{"compound": "the aqueous cleavage of the Zr-O bond of Zr(OH)2F-OZr(OH)3 (a cluster model of ZrO2) by HF", "system": "3 further explicit waters, etchant at 1 mol/L, a path on which the metal first binds the new group", "method": "LC-ωPBE-D3(BJ)/SMD//B3LYP-D4", "remark": "this method missed its lab check; the change with temperature is unreliable; the metal has fewer neighbors than in many solids, so may react far more easily than its film; the metal may hold too few waters; ωB97M-V's barriers on metals are below measured ones; forms with a further bridge, which can be much lower, were left out", "log10 of the Eyring rate constant per bond (s⁻¹) at 80 °C and 1 M etchant": 5.0}
{"compound": "the aqueous cleavage of the Si-O bond of Si(NH2)2(OH)-OSiH3 (a cluster model of silicon oxynitride) by two HF", "system": "3 further explicit waters, etchant at 1 mol/L, its parts already together, associative path", "method": "ωB97M-V/C-PCM//B3LYP-D4", "remark": "this method missed its lab check; the change with temperature is unreliable; probably overstates the barrier, as another protonated group would leave first", "per-bond log10 TST rate (rate in s⁻¹) for 1 M preassociated etchant at T = 80 °C": -0.3}
{"compound": "aqueous WO2(OH)-OWO2OH + F⁻ reaction (W–O cleavage, WO3 cluster model)", "system": "6 further explicit waters, etchant at 1 mol/L, a path on which the metal first binds the new group", "method": "PBE0-D3(BJ)/SMD//B3LYP-D4", "remark": "this method missed its lab check; the change with temperature is unreliable; the metal has fewer neighbors than in many solids, so may react far more easily than its film; the metal may hold too few waters; ωB97M-V's barriers on metals are below measured ones; forms with a further bridge, which can be much lower, were left out", "log10 of the Eyring rate constant per bond (s⁻¹) at 80 °C and 1 M etchant": 6.9}
{"compound": "aqueous-phase scission of the tantalum–oxygen bond in TaO(OH)2-OTaO(OH)2 (a molecular model for Ta2O5) by HF", "system": "3 further explicit waters, etchant at 1 mol/L, a path on which the metal first binds the new group", "method": "PBE0-D3(BJ)/SMD//B3LYP-D4", "remark": "this method missed its lab check; the change with temperature is unreliable; the metal has fewer neighbors than in many solids, so may react far more easily than its film; the metal may hold too few waters; ωB97M-V's barriers on metals are below measured ones; forms with a further bridge, which can be much lower, were left out", "log10 of the Eyring rate constant per bond (s⁻¹) at 80 °C and 1 M etchant": 2.8}
{"compound": "aqueous cleavage of the Si-Si bond of Si(OH)3-SiH2PH2 (a cluster model of phosphorus-doped silicon) by F⁻", "system": "3 further explicit waters, etchant at 1 mol/L, associative path", "method": "LC-ωPBE-D3(BJ)/SMD//B3LYP-D4", "remark": "this method missed its lab check; the change with temperature is unreliable", "log10 of the Eyring rate constant per bond (s⁻¹) at 80 °C and 1 M etchant": 1.4}
{"compound": "neutral Si–N hydrolysis of SiF3-N(SiH3)2 (Si3N4 cluster model) in water", "system": "4 further explicit waters, in pure water, associative path", "method": "ωB97M-V/C-PCM//B3LYP-D4", "remark": "this method missed its lab check; the change with temperature is unreliable; ωB97M-V's Si-N barriers are far below those from measured etch rates", "log10 of the pseudo-first-order Eyring rate constant per bond in s⁻¹ at 80 °C in pure water": 4.9, "log10 of the pseudo-first-order Eyring rate constant per bond in s⁻¹ at 160 °C in pure water": 4.4}
{"compound": "Si–N bond-breaking reaction between HF and Si(NHSiH3)2(NH2)-NHSiH3 (silicon nitride in the cluster approximation) under aqueous conditions", "system": "3 further explicit waters, etchant at 1 mol/L, associative path", "method": "PBE0-D3(BJ)/SMD//B3LYP-D4", "remark": "this method missed its lab check; the change with temperature is unreliable; probably overstates the barrier, as another protonated group would leave first; ωB97M-V's Si-N barriers are far below those from measured etch rates", "log10 of the Eyring rate constant per bond (s⁻¹) at 80 °C and 1 M etchant": 2.9}
{"compound": "Ti–N bond cleavage in Ti(OH)3-NHTi(OH)3 (a cluster model of an oxidized titanium nitride surface) by HBr in aqueous solution", "system": "3 further explicit waters, etchant at 1 mol/L, its parts already together, a path on which the metal first binds the new group", "method": "r2SCAN-D4/SMD//B3LYP-D4", "remark": "this method missed its lab check; the change with temperature is unreliable; rough, as its top isn't a saddle; the metal has fewer neighbors than in many solids, so may react far more easily than its film; the metal may hold too few waters; ωB97M-V's barriers on metals are below measured ones; forms with a further bridge, which can be much lower, were left out", "per-bond log10 TST rate (rate in s⁻¹) for 1 M preassociated etchant at T = 80 °C": 8.7}
{"compound": "wet-etch step in which aqueous HF2⁻ and NH4⁺ together break the Si-Ge bond of the SiGe model SiH(GeH3)(OH)-GeH3", "system": "3 further explicit waters, etchant at 1 mol/L, its parts already together, associative path", "method": "ωB97M-V/C-PCM//B3LYP-D4", "remark": "this method missed its lab check; the change with temperature is unreliable; ωB97M-V's barriers for Ge and SiGe are far above those from measured etch rates", "per-bond log10 TST rate (rate in s⁻¹) for 1 M preassociated etchant at T = 80 °C": 1.3}
{"compound": "aqueous-phase Zr–O bond breaking by the HF2⁻ anion in zirconium silicate modeled by the ZrF3-OSi(OH)3 cluster", "system": "3 further explicit waters, etchant at 1 mol/L, a path on which the metal first binds the new group", "method": "r2SCAN-D4/SMD//B3LYP-D4", "remark": "this method missed its lab check; the change with temperature is unreliable; the metal has fewer neighbors than in many solids, so may react far more easily than its film; the metal may hold too few waters; ωB97M-V's barriers on metals are below measured ones; forms with a further bridge, which can be much lower, were left out", "log10 of the Eyring rate constant per bond (s⁻¹) at 80 °C and 1 M etchant": 7.2}
{"compound": "the aqueous cleavage of the Si-O bond of Si(CH3)(OH)2-OSiH3 (a cluster model of a low-k organosilicate) by OH⁻", "system": "no further explicit waters, etchant at 1 mol/L, associative path", "method": "r2SCAN-D4/SMD//B3LYP-D4", "remark": "this method missed its lab check; the change with temperature is unreliable; with so few waters the barrier may be far off", "log10 of the Eyring rate constant per bond (s⁻¹) at 80 °C and 1 M etchant": 3.8}
{"compound": "the aqueous cleavage of the W-O bond of WO2(OH)-OWO2OH (a cluster model of WO3) by HF with H3O⁺", "system": "3 further explicit waters, etchant at 1 mol/L, its parts already together, a path on which the metal first binds the new group", "method": "ωB97M-V/C-PCM//B3LYP-D4", "remark": "this method missed its lab check; the change with temperature is unreliable; rough, as its top isn't a saddle; the metal has fewer neighbors than in many solids, so may react far more easily than its film; the metal may hold too few waters; ωB97M-V's barriers on metals are below measured ones; forms with a further bridge, which can be much lower, were left out", "per-bond log10 TST rate (rate in s⁻¹) for 1 M preassociated etchant at T = 80 °C": 2.1}